Calculated properties

TaNO (space group C2/m), (110) surface, 3.7 Å film | DFT-PBEsol | γ$_{surf}$: 0.89 J m⁻²